DFT results

r2SCAN run on beryllium telluride (#216), cleavage fracture on (100) planes, complementary Be- and Te-terminated surfaces, initial interplanar distance 1.42 Å at the cleavage plane (remark: not checked against measurements; may depend on the slab's thickness) finished: rigid work of separation (both faces together, unrelaxed) = 3.65 J/m², rigid work of separation per broken bond = 1.82 eV
r2SCAN run on elemental silicon (#227), cleavage fracture on (310) planes, faces terminated by complementary parts of a single atomic layer (remark: not checked against measurements; this cut was chosen for its relaxed work, and a flat one may break fewer bonds) finished: rigid work of separation (both faces together, unrelaxed) = 4.70 J/m², peak traction (in rigid separation) = 33.2 GPa, opening at the peak traction = 0.76 Å, rigid work of separation per broken bond = 2.29 eV
PBEsol on rescaled r2SCAN geometries run on niobium monophosphide (#109), cleavage fracture on (001) planes, NbAs structure, interlayer spacing of 1.91 Å at the cleavage plane before separation, one face Nb-terminated and the other P-terminated (remark: not checked against measurements; may be of another magnetic state) finished: rigid work of separation (both faces together, unrelaxed) = 5.14 J/m², peak traction (in rigid separation, estimated at r2SCAN's peak opening) = 34.9 GPa
r2SCAN run on CuZn (Pm-3m), cleavage on the (111) plane, cut between atomic planes 0.84 Å apart, with Zn outermost on one side and Cu on the other (remark: not checked against measurements) finished: rigid work of separation (both faces together, unrelaxed) = 3.60 J/m², peak traction (in rigid separation) = 19.5 GPa, opening at the peak traction = 0.6 Å, rigid work of separation per broken bond = 0.28 eV